Simulation summary

formula & system & method & remark & relative enthalpy ΔH at 298 K (isolated reactants taken as zero) [kJ mol⁻¹] \\
\hline
reactant complex of the gas-phase reaction Hf(N(CH3)2)3Cp + cyclo[OSiH2OSiH2] → Hf(OSiH2OSiH2N(CH3)2)(N(CH3)2)2Cp & singlet; second reactant: a molecular model of a siloxane ring of two Si; surface modeled: silica & r2SCAN-D4//ωB97X-D3(BJ) & not checked against measurements & -67.8 \\